DFT results

With LDA, we obtain for substitutional sodium on the cadmium site in chalcopyrite CdGeP$_{2}$ (1 in 10) (remark: doubtful: it includes the strain energy of another functional's geometry) an energy of substitution of 0.94 eV.